{"formula": "CsAsF6", "sg": "F-43m", "xc": "HSE", "formation energy [eV per atom]": -2.6}